DFT results

ZrCu₄Zn₅ [P4/mmm] was studied in DFT-r2SCAN, where its width of hyperbolic range equals 0.00 eV and its mean interband ε2 from 800 to 2500 nm equals 44.
Within DFT-r2SCAN, Sr₃Cu₈Zn₃ [Immm] is found to have a width of hyperbolic range of 0.00 eV and a mean interband ε2 from 800 to 2500 nm of 38.
ScRh₂Pt [P4/mmm] was studied in DFT-r2SCAN, where its width of hyperbolic range equals 0.00 eV and its mean interband ε2 from 800 to 2500 nm equals 45.
Within DFT-r2SCAN, Ca₂YScSe₄ [P2/m] is found to have a width of hyperbolic range of 0.10 eV and a mean interband ε2 from 800 to 2500 nm of 3.3.